DFT results

Task: estimate the LDA result for orthorhombic Rb4CsI5 (Immm, no. 71).
Answer: hole eff. mass (directional harmonic avg.) 0.920 m₀

Task: estimate the MACE-MPA-0 (machine-learned potential) result for Hf4AgZn (P4/mmm).
Answer: GH 50.23 GPa, VRH Young's modulus 131.8 GPa, c11 189.6 GPa, c12 65.22 GPa, c13 104.2 GPa and c33 131.4 GPa